r2SCAN meta-GGA predicts that Mn2FeGa7N10 in P-4m2 has an elastic shear modulus of 87 GPa and an E-modulus of 227 GPa.

r2SCAN+U gives CoFe4In3O12 in P6_3/mmc a density of 5.92 g/cm^3 and an energy above the convex hull of competing phases of 60 meV/atom.

r2SCAN meta-GGA predicts that Cr8Ru16CuAl7 in Fm-3m has a bulk modulus of 228 GPa.

r2SCAN+rVV10 predicts that Sc4As2S3 in Immm has a total magnetic moment per atom of 0.00 μB per atom.

r2SCAN meta-GGA predicts that Ca3Hf2Ge in P21/m has a total magnetic moment per atom of 0.06 μB per atom.

r2SCAN meta-GGA gives PbPtO2 in Imma a density of 11.69 g/cm^3, an energy above the convex hull of competing phases of 10 meV/atom and an atomization energy per atom of 4.45 eV atom⁻¹.

r2SCAN meta-GGA predicts that the (110) facet of Mg2NiRh5B2 in P4/mbm has a work function Φ of 4.39 eV.

r2SCAN meta-GGA predicts that Fe2Co13 in P-1 has a total magnetic moment per atom of 1.95 μB per atom.

r2SCAN+U+rVV10 predicts that Mn7SF12 in P1 has a total magnetic moment per atom of 0.25 μB per atom.

r2SCAN meta-GGA gives CaAg4MgO4 in P-1 a density of 6.96 g/cm^3, an energy above the convex hull of competing phases of 114 meV/atom, an atomization energy per atom of 3.89 eV atom⁻¹ and a Fermi-level density of states of 0.12 per eV per atom.

r2SCAN meta-GGA gives the (10-10) facet of Ti4GeN3 in P6_3/mmc a work function Φ of 3.12 eV.

r2SCAN+U gives Ti2NbO5 in C2 a calculated minimum direct band gap of 0.69 eV.